At the r2SCAN level, Y substituting for Sr in SrAuP in P213 (1 in 8) shows a ΔE_sub of 0.42 eV. According to PBEsol, Mg(Na) in NaHF2 (sodium hydrogen difluoride) in Pnnm (site fraction 1/8) has a ΔE_sub of 1.54 eV.